DFT results

## GaBP2 (No. 156), neutral V_{B}, 36-atom cell
DFT (PBEsol) results
remark: doubtful
net spin moment of the cell: 0.019 μB
largest spin moment on one atom: 0.002 μB